Ba3Al2MoO9 in P-3m1, no. 164
functional: GGA-PBEsol
remark: doubtful: two programs disagree under PBEsol
orientationally averaged effective hole mass (harmonic average): 1.411 m0

Ba4SrAu2S2O6 in C2/m, no. 12
functional: HSE
remark: doubtful: it includes the strain energy of another functional's geometry
mixing energy relative to Ba4SrAu2O8 and Ba4SrAu2S8 in the I4/mmm structure: 64.28 meV atom⁻¹

CaLa2Ir in R-3m
functional: HSE
remark: without LO-TO splitting
highest Γ-point phonon frequency: 137 cm^-1

Ca3ZnO in Pm-3m, no. 221
functional: GGA-PBEsol
heat of formation: -1.25 eV/atom

TaPdZn2 in P4/mmm, no. 123
functional: HSE
remark: without LO-TO splitting
highest Γ-point phonon frequency: 210 cm^-1

1T-VSe2, biaxial ε∥ = -1.6%, (0001) plane
functional: r²SCAN+D3(BJ)
electronic DOS in a window of about ±0.2 eV centered on the Fermi energy: 0.526 states/eV per atom
average Fermi velocity: 1.908 10⁵ m/s
spin polarisation near the Fermi level: 74.60 %
maximum spin magnetic moment on a single atom: 1.266 μB
strain energy: 4.670 meV atom⁻¹
mean biaxial stress (tension positive): -2.308 GPa

Cu2CoSiSe2Te2 in C2, no. 5
functional: HSE
remark: not the ground state
computed electronic band gap: 1.04 eV

NaCaIrH6 in F-43m, no. 216
functional: MACE-MPA-0 (machine-learned potential)
remark: without LO-TO splitting
highest Γ-point phonon frequency: 2026 cm^-1

InGa5Bi6 in P3m1, no. 156, (0001) biaxial strain, ε∥ = -3%, ε⊥ = 0
functional: GGA-PBEsol
remark: without LO-TO splitting
highest Γ-point phonon frequency: 191 cm^-1

Fe2CoMn3 in P2/m, no. 10
functional: PET-OMat-S (machine-learned potential)
remark: not the ground state; without LO-TO splitting
highest Γ-point phonon frequency: 259 cm^-1

Al3PSb2 in P3m1, at 4.5 GPa
functional: PBEsol on HSE06 bands + spin-orbit coupling
directionally averaged electron mobility at 300 K: 267.3 cm²/Vs
basal-plane electron mobility at 300 K: 297.7 cm²/Vs
300 K electron mobility along the crystallographic c-axis: 206.6 cm²/Vs
μp at 300 K (isotropic average): 817.0 cm²/Vs
hole mobility perpendicular to the c axis at 300 K: 1127 cm²/Vs
hole mobility along the c axis at 300 K: 197.6 cm²/Vs

TlGaO2Cl2 in C2/c, no. 15
functional: LDA
computed electronic band gap: 1.63 eV

Sc2C in R-3m, no. 166
functional: PET-OMAD-S (machine-learned potential)
heat of formation: -0.49 eV/atom

LaEr2In in P4/mmm
functional: GGA-PBEsol
maximum spin magnetic moment on a single atom: 2.464 μB

Be2SSe in I-42d, at 8 GPa
functional: HISS
computed lowest direct bandgap: 3.958 eV

NbSi4C5 in P3m1, no. 156
functional: HSE
heat of formation: -0.10 eV/atom

TiNbGe2As2 in P4mm, no. 99
functional: r²SCAN
atomic volume: 16.8 Å³ per atom

InGa3N4 in R3m, no. 160
functional: GGA-PBEsol
softest optical mode frequency at q = 0 (negative if unstable): 73.89 cm^-1

YPd6Ga in P4/mmm, no. 123
functional: MACE-MPA-0 (machine-learned potential)
stiffness matrix element C44: 61.43 GPa
isotropic Poisson ratio (VRH): 0.345
longitudinal acoustic velocity (polycrystalline average): 4.409 km s⁻¹
transverse elastic wave velocity in the polycrystal: 2.144 km s⁻¹
θD from the mean sound velocity: 281.0 K

Mg4TaNbN6 in Cm, no. 8, P = 2.5 GPa
functional: HSE
computed electronic band gap: 2.78 eV

PtNi3 in R-3m, +4.5% shear strain between [1-100] and [0001]
functional: MEAM (force field)
remark: without LO-TO splitting
highest Γ-point phonon frequency: 288 cm^-1

Ni2Fe3 in Immm
functional: GGA-PBEsol
calculated density: 8.711 g/cm³
mean nearest-neighbor separation: 2.472 Å
lattice constant a: 2.472 Å
lattice parameter b: 3.509 Å
length of lattice vector c: 12.52 Å
average Ni-site bond length (8 nearest neighbors): 2.477 Å

fluorite-type SnO2 in Fm-3m
functional: HSE
computed lowest direct bandgap: 3.329 eV
relative total energy (Cc phase taken as zero): -74.30 meV atom⁻¹
observed: SnO2 (P42/mnm): band gap 3.6 eV (bulk)

CdZn2STe2 in C222, no. 21
functional: r²SCAN
softest optical mode frequency at q = 0 (negative if unstable): 24.16 cm^-1